Computed values

Al2AmCmO6 (Imm2); DFT-r2SCAN; E_hull: 9 meV per atom; E_coh per atom: 6.41 eV atom⁻¹; density ρ: 10.06 g/cm³; net magnetisation: 1 μB per formula unit; formation energy with SOC: -3.385 eV atom⁻¹